{"formula": "amorphous HfO2 surface with an OH density of 6.7 nm⁻²", "case": "reaction C8H11O3Si* + H2O → C8H12O3Si + OH* at a full inhibitor layer of trimethoxy(phenyl)silane (bound by SiPh(OMe)3 + H* → SiC8H11O2* + CH4O; 2.5 per nm²), in-plane cell area 1.19 nm²", "xc": "r2SCAN+rVV10", "remark": "one patch of a glass that a learned potential made", "r(O–Hf) for the bond formed, product structure [Å]": 2.04}